Calculated properties

According to PBEsol, Ag2SnFCl5 (I4mm, #107) has a density ρ of 3.242 g/cc, an average nearest-neighbour interatomic distance of 2.377 Å, a length of lattice vector a of 7.337 Å, a unit-cell edge length c of 10.10 Å and an average distance d_avg from Ag to the 12 nearest atoms of 3.642 Å.